Computed values

+0.72% strained surface with Cl–Si(O)–Si–NH2 dimers; DFT-PBE; strain and steric energy penalty 0.90 eV per dimer; ionization energy 4.87 eV